Computed values

Formula, Case, Functional, Remark, Stable charge state at the VBM of amorphous Si3N4 [e], Charge state of lowest formation energy at the conduction band minimum of amorphous Si3N4 [e]
an N dangling bond (backed by two Si) near the interface of SiO2 on Si3N4 (model 2), 2.9 Å into the amorphous Si3N4 from interface 2, DFT-r2SCAN, one site in one model; shallow levels aren't counted, 0.00, -1